First-principles data

| Compound | Symmetry | System | Functional | γ_surf [J m⁻²] |
|---|---|---|---|---|
| Cu2Zn (0 0 1) surface | Cmcm, #63 | 7.4 Å thick film | PET-MAD-S 1.6 (machine-learned potential) | 1.6 |